DFT results

TaRuRhCu in F-43m, No. 216 was studied in r2SCAN, where its volume equals 14 Å³ per atom. Within HSE06, NaCaYCl6 in P-31c, No. 163 is found to have a computed least direct gap of 6.41 eV and a computed band gap with spin-orbit coupling of 6.28 eV. CaCoIr in Imma, No. 74 was studied in r2SCAN, where its largest spin moment within a sphere equals 1.77 μB, its mean spin splitting in the top 1 eV of filled states equals 0.220 eV, its mean spin splitting in the bottom 1 eV of empty states equals 0.22 eV, its largest spin polarisation of a current equals 80 % and its best other order less best altermagnet equals 9.3 meV per magnetic atom. Within r2SCAN, MgRh4Si6 in I-42m is found to have a wavelength (dip in reflectance) of 720 nm and a reflectance (dip in reflectance) of 38 %.